ZrMoS4 in Pm / LAK / mean density of states in a window of roughly ±0.2 eV centred on EF 0.561 states/eV per atom
trigonal Cd5CaP4 in P-3m1 / MS1 / computed lowest direct band-gap energy E_dir 0.689 eV
rhombohedral Ge4C in R3m, +2% biaxial strain in the (0001) plane / PBEsol / mean density of states in a window of roughly ±0.2 eV centred on EF 0.125 states/eV per atom / E_strained − E_unstrained 7.959 meV/atom / direction-averaged in-plane stress σip (positive for tension) 3.384 GPa
BaIn2Te4 in P4/nbm / WC / average volume per atom 36.6 Å3/atom
orthorhombic indium(III) arsenate (InAsO4) in Cmmm / r2SCAN (remark: without LO-TO splitting) / highest Γ-point phonon frequency 806 cm^-1
tetragonal ZnSrMgN2 in I4mm / PET-OMat-S (machine-learned potential) / E_form -0.36 eV/atom
tetragonal NbLaCa2O6 in I4/m / r2SCAN / E_form -3.22 eV/atom
monoclinic HgAg2GeSe3Te in Cm, at 1 GPa / PBEsol / average volume per atom 26.4 Å3/atom
cubic RhPtScMg in F-43m / PET-OMAD-S (machine-learned potential) / bulk elastic modulus 137 GPa
monoclinic SnCa2GeSe4 in P2/m / TPSS (remark: doubtful: it includes the strain energy of another functional's geometry) / E_form -1.21 eV/atom
rhombohedral InSc3Cd2O8 in R-3m, -3.6% biaxial strain in the (0001) plane / HSE06 / computed electronic band gap 4.05 eV
chalcopyrite BeSiAs2 in I-42d / PET-OMAD-S (machine-learned potential) / Voigt–Reuss–Hill shear modulus 51.66 GPa / Young's modulus E in the Hill approximation 126.4 GPa / stiffness matrix element C11 123.2 GPa / stiffness matrix element C12 51.54 GPa / stiffness matrix element C13 52.91 GPa / stiffness matrix element C33 125.4 GPa
hcp Cd in P63/mmc, -0.75% uniaxial strain along [11-20] / MACE-MPA-0 (machine-learned potential) (remark: without LO-TO splitting) / highest Γ-point phonon frequency 84 cm^-1
In2GaAl2As5 in I-4m2 / TASK / computed electronic band gap 1.63 eV
rhombohedral Zn2SeTe in R-3m, on the lattice of Sn2SeTe / r2SCAN+SOC / mean density of states in a window of roughly ±0.2 eV centred on EF 0.745 states/eV per atom
trigonal Ag2PdBr6 in P-31m / WC / E_form -0.45 eV/atom
tetragonal HgLi2SiSe4 in I-42m / rMS-RPBEl / mh* (harmonic average over directions) 1.447 mₑ
YCuZnAl2 in I4mm / M11-L / mean density of states in a window of roughly ±0.2 eV centred on EF 0.348 states/eV per atom
InAl5As3Bi3 in P3m1 / PBEsol / stiffness matrix element C44 23.43 GPa / ν_VRH 0.286 / longitudinal wave velocity of the polycrystalline aggregate 3.998 km/s / transverse elastic wave velocity in the polycrystal 2.188 km/s / Debye temperature from elastic constants 238.9 K
monoclinic V2HfSnS8 in P2/m / HSE06+D3(BJ) (remark: doubtful: the cell isn't fully relaxed) / computed electronic band gap 0.00 eV
hexagonal Sn2InNi3 in P6/mmm / PBEsol / E_form -0.30 eV/atom
trigonal Sn2Sc6C in P-3m1, on the lattice of Sc6Sn2O / r2SCAN / mean density of states in a window of roughly ±0.2 eV centred on EF 1.161 states/eV per atom
Ca3ZnN2O in P4/mmm / r2SCAN / average volume per atom 15.4 Å3/atom
orthorhombic CoYSi2 in Cmcm, on the lattice of LaCoSi2 / MS1 / computed electronic band gap 0.00 eV